DFT results

GaBe2PTe2 (#156)
functional: HSE06
calculated band gap: 1.4 eV